First-principles data

| crystal | space group | system | theory | result |
|---|---|---|---|---|
| Cs2RaZn3F12 | R-3m | - | r2SCAN | D(E_F) with spin-orbit interaction 0.22 per eV per atom |
| Sr3Ca2LaTe6 | C2/m | - | r2SCAN+rVV10 | DOS(E_F) 0.23 per eV per atom |
| ordered W0.5Mo0.5SeS | P-6m2 | - | r2SCAN+rVV10 | effective mass of electrons in the (001) plane 0.29 m_e |
| Ba2CeThP4 | P2/m | - | r2SCAN+rVV10 shifted to the HSE06 gap | static index of refraction (electronic only) 3.56; optical permittivity ε_opt 12.6; real part of the complex refractive index at 589 nm 2.83; Δn(λ → ∞) 0.301; Δn at 589 nm 0.129; photon energy at which the direct absorption coefficient reaches 1 μm⁻¹ 0.98 eV |
| TiV2Mn3 | P4/mmm | - | r2SCAN | number of electrons in occupied 3d states per Ti atom 2.9; titanium 3d band centre (filled states only, Fermi level at zero) -1.81 eV; number of electrons in occupied 3d states per V atom 3.9; vanadium 3d band centre (filled states only, Fermi level at zero) -2.00 eV; number of electrons in occupied 3d states per Mn atom 5.9; manganese 3d band centre (filled states only, Fermi level at zero) -2.28 eV |
| RbMnThS3 | Cmcm | - | r2SCAN+rVV10 | D(E_F) with spin-orbit interaction 0.20 per eV per atom |
| La2Pt2Ag3 | C2/m | - | r2SCAN | resistivity–mean free path product along the worst axis 31.3 ×10⁻¹⁶ Ω m² |
| Ti12GaSn3 | Pmmm | 119Sn Mössbauer spectrum | r2SCAN | site-averaged isomer shift δ_IS (CaSnO3 or SnO2 reference) 1.50 mm/s |
| Hf4CN3 | R-3m | - | r2SCAN | DOS(E_F) 0.26 per eV per atom |
| Ba6AuN | P-31m | - | r2SCAN+rVV10 | number of electrons in occupied 5p states per Ba atom 6.0; barium 5p band centre (filled states only, Fermi level at zero) -14.42 eV; number of electrons in occupied 5d states per Au atom 9.8; gold 5d band centre (filled states only, Fermi level at zero) -5.11 eV; number of electrons in occupied 2p states per N atom 4.8; nitrogen 2p band centre (filled states only, Fermi level at zero) -2.12 eV |
| Ba2Au3GaSb4 | P-4m2 | - | r2SCAN+rVV10 | ε′(633 nm) 2.5; imaginary permittivity ε″ at 633 nm 15 |
| C10H10O4 | P-1 | - | r2SCAN+rVV10 | electron band mass 3.90 m_e |
| Mn2Pd9Sb | P4/mmm | 121Sb Mössbauer spectrum | r2SCAN | δ_IS (Sb, rel. to InSb) 0.46 mm/s; quadrupole coupling eQV_zz at the Sb site -0.35 mm/s; electric field gradient V_zz at Sb 0.80 ×10²¹ V/m²; antimony electric field gradient (EFG) asymmetry parameter 0.00 |
| Sc3Mn2PtGe3 | Amm2 | - | r2SCAN | closest Mn–Ge contact distance 2.55 Å; closest Pt–Ge contact distance 2.59 Å; closest Sc–Ge contact distance 2.82 Å |
| Ba3Pd2Ga3 | Cmcm | - | r2SCAN | reflectance (λ = 450 nm) 47 %; reflectance (λ = 550 nm) 49 %; reflectance (λ = 633 nm) 55 %; reflectance (λ = 650 nm) 57 % |
| YIr2Ga2 | P4/nmm | - | r2SCAN | Drude plasma frequency 4.22 eV; root mean square (RMS) electron velocity on the Fermi surface 5.50 ×10⁵ m/s; ρ_0 × λ 15.7 ×10⁻¹⁶ Ω m²; lowest plasma frequency ω_p 3.36 eV; largest intraband plasma frequency 4.59 eV; product of bulk resistivity and mean free path (ρ_0λ) along the optimal axis 13.2 ×10⁻¹⁶ Ω m² |